BLYP gives the sodium osmium ruthenium fluoride Na2OsRuF12 (space group No. 5) (remark: doubtful: it includes the strain energy of another functional's geometry) a mixing enthalpy with respect to P312 NaRuF6 and P312 NaOsF6 of 0.037 meV/atom.